DFT results

Within TPSS, Se_Te in a sheet of WTe2 (7.14% Se) (remark: doubtful) is found to have an ionization energy of 4.8 eV.

Ca2ScIn3O8 in Cm was studied in r²SCAN (remark: doubtful), where its hole mass (harmonic mean over directions) equals 2.386 m_e.

A (110) slab of tetragonal Ti3MnPd4 in P4/mmm, #123 (10.9 Å film) was studied in r²SCAN (remark: doubtful), where its work function equals 4.3 eV.

As_Se in orthorhombic Cd2HgS2Se in Imm2, #44 (1 in 5) was studied in DD-r2SCANH, where its net spin moment of the cell equals 1 μB and its largest spin moment on one atom equals 0.231 μB.

Within HISS, a (110) slab of tetragonal AgCl in P42/mnm, #136 (7.5 Å film) (remark: doubtful: the cells may differ in a second way, such as a distortion that only some of them made, so their differences needn't come from the stated change) is found to have an electron affinity of 3.7 eV. As measured, AgCl (Fm-3m) has an electron affinity of 3 eV.

orthorhombic AuAg2In2 in Fmm2, #42 was studied in GGA-PBEsol, where its density of states within about 0.4 eV of the Fermi level equals 0.292 states/eV per atom.

Within vdW-DF, a neutral B vacancy in LaZrNi8B2 in P6/mmm (36-atom cell) is found to have a density of states within about 0.4 eV of the Fermi level of 0.632 states/eV per atom.

A (10-10) slab of rhombohedral MgNi4Ga3 in R-3m, #166 (4.7 Å film) was studied in r²SCAN (remark: doubtful: the cells may differ in a second way, such as a distortion that only some of them made, so their differences needn't come from the stated change), where its work function equals 3.9 eV.

Within r²SCAN, a neutral Zn vacancy in CuZnF5 in C2/c (28-atom cell) (remark: not the ground state) is found to have a mean outward shift of the defect site's first shell of neighbours of 0.100 Å and a largest shift of a host atom of 0.310 Å.

Within GGA-PBEsol, a (11-20) slab of hexagonal CeAgGe in P63mc, #186 (4.5 Å film) is found to have a largest spin moment on one atom of 0.746 μB.

Within LDA, a (110) film of OsAl (about 11 Å thick, with Ir for the outermost Os) is found to have a density of states within about 0.2 eV of the Fermi level of 0.667 states/eV per atom.

Within HSE06, N substituting for O (next to 1 Bi) in KBa2BiO5 in Immm (1 in 20) is found to have a theoretical widest gap near the Fermi level of 2.568 eV, a theoretical gap between filled and empty levels of 2.568 eV, a net spin moment of the cell of 1 μB and a largest spin moment on one atom of 0.780 μB.